Computed values

formula	symmetry	method	B0 [GPa]
calcite-type VBO3	R-3c, #167	PBE	188